Simulation summary

| Compound | Symmetry | Theory | Result | lab value |
|---|---|---|---|---|
| InNa<sub>2</sub>O<sub>12</sub>ScSi<sub>4</sub> | C2 | HSE06 | theoretical electronic band gap 6.33 eV | - |
| beta-lead(II) oxide | Pbcm | r²SCAN+rVV10 | incompressibility 30 GPa | bulk modulus = 23 GPa (massicot (β-PbO), 298 K, isothermal) |
| Cu<sub>2</sub>HfS<sub>5</sub>Sr<sub>2</sub> | C2/m | r2SCAN | ⟨q<sub>Bader</sub>⟩(Sr) 1.54 e; ⟨q<sub>Bader</sub>⟩(Cu) 0.47 e; ⟨q<sub>Bader</sub>⟩(Hf) 2.22 e; ⟨q<sub>Bader</sub>⟩(S) -1.25 e | - |
| ScFe2Al10 | Cmcm | r2SCAN | absorption cross section per unit volume of a small sphere in water from 400 to 700 nm 9.2 μm²/μm³; absorption cross section per unit volume of a small sphere in water from 700 to 1350 nm 2.7 μm²/μm³ | - |
| ordered SrZr<sub>0.25</sub>Ti<sub>0.75</sub>O<sub>3</sub> | Pmmm | r2SCAN | nearest-neighbour bond length d(Ti–O) 1.93 Å; nearest-neighbour bond length d(Zr–O) 1.99 Å; nearest-neighbour bond length d(Sr–O) 2.68 Å | - |
| CuNiPtS<sub>4</sub> | Imma | HSE06 | theoretical electronic band gap 0.00 eV | - |
| Co<sub>2</sub>MgV | P4/mmm | r2SCAN | density of states at the Fermi level 0.39 per eV per atom | - |
| CuAuZn6 | P-1 | r2SCAN | electric field gradient V<sub>zz</sub> at Cu 2.35 ×10²¹ V/m²; asymmetry parameter η of the Cu EFG tensor 0.03; modulus of the copper nuclear quadrupole coupling e²Qq/h 12.5 MHz; highest nuclear quadrupole resonance frequency of copper 6.25 MHz | - |
| Sr2Zn(BO3)2 | C2/m | r2SCAN | elastic constant C<sub>46</sub> 10.0 GPa | - |
| B<sub>4</sub>Ru<sub>4</sub>U | I4<sub>1</sub>/acd | r2SCAN | number of electrons in occupied 2p states per B atom 2.3; boron 2p band centre (filled states only, Fermi level at zero) -4.76 eV | - |
| BMnO<sub>4</sub>Pb | Pnma | r²SCAN+U | nearest-neighbour bond length d(B–O) 1.36 Å; nearest-neighbour bond length d(Mn–O) 1.89 Å; nearest-neighbour bond length d(Pb–O) 2.37 Å | - |
| KCoS2 | P-3m1 | r2SCAN | electron effective mass m<sub>n</sub>* (density of states) 2.8 mₑ; effective density of states for electrons at T = 300 K 1.2e+20 cm^-3; gap to the next-higher conduction band 0.37 eV; hole effective mass m<sub>h</sub>* 2.7 mₑ; valence band DOS mass 8.6 mₑ; valence band effective density of states N<sub>v</sub> at 300 K 6.3e+20 cm^-3 | - |
| Al<sub>6</sub>Cu<sub>6</sub>Hf | Immm | r2SCAN | heat of formation -0.34 eV/atom | - |
| tavorite F<sub>2</sub>FeLi<sub>2</sub>O<sub>8</sub>P<sub>2</sub>V | - | r²SCAN+U shifted to the HSE06 gap | refractive index in the long-wavelength limit 1.73; high-frequency dielectric constant 3.00; n at 589 nm 1.78; Δn(λ → ∞) 0.085; birefringence at a wavelength of 589 nm 0.095; constringence 15 | - |
| B<sub>5</sub>Pr<sub>2</sub> | C2/c | r2SCAN | elastic constant C<sub>46</sub> -37.0 GPa | - |
| AgPd<sub>14</sub>Pt | Amm2 | r2SCAN | net spin moment 0.36 μB/atom | - |
| Na<sub>5</sub>O<sub>6</sub>Pu | C2/m | r2SCAN | on-site magnetic moment m_Pu 1.18 Bohr magnetons | - |
| Ba<sub>4</sub>BiOSb | I4mm | r²SCAN+rVV10 | band-gap shift per unit pressure -49.4 meV/GPa; theoretical ∂E<sub>g</sub>/∂(ln V) 1.73 eV; theoretical hydrostatic deformation potential of the lowest direct gap (dE/d ln V) 1.73 eV; incompressibility K 35.0 GPa | - |
| GaRhY | Pnma | r2SCAN | ⟨q<sub>Bader</sub>⟩(Y) 1.66 e; ⟨q<sub>Bader</sub>⟩(Rh) -1.41 e; ⟨q<sub>Bader</sub>⟩(Ga) -0.25 e | - |
| LaNi<sub>2</sub>Zn<sub>2</sub> | I4/mmm | r2SCAN | position of the reflectivity dip 390 nm; reflectance R(λ<sub>dip</sub>) 58 % | - |
| AsCu<sub>2</sub>NiO<sub>6</sub> | C2/c | r²SCAN+U | electron effective mass m<sub>n</sub>* (density of states) 9.5 mₑ; effective density of states for electrons at T = 300 K 7.3e+20 cm^-3; energy offset of the next same-spin conduction band 0.51 eV; hole effective mass m<sub>h</sub>* 3.9 mₑ; valence band DOS mass 3.6 mₑ; valence band effective density of states N<sub>v</sub> at 300 K 1.7e+20 cm^-3 | - |
| Sr4InBi | Pmmn | r2SCAN | Re ε<sub>r</sub> at 633 nm wavelength 0.61; imaginary dielectric function ε<sub>2</sub>(633 nm) 14 | - |
| BaLa<sub>2</sub>MnN<sub>4</sub> | Cmcm | r2SCAN | elastic constant C<sub>44</sub> 36.6 GPa; elastic constant C<sub>55</sub> 55.6 GPa; elastic constant C<sub>66</sub> 31.4 GPa | - |
| BaAl2SnS6 | C2/c | r²SCAN+rVV10 | volume per atom 23.6 A^3/atom | - |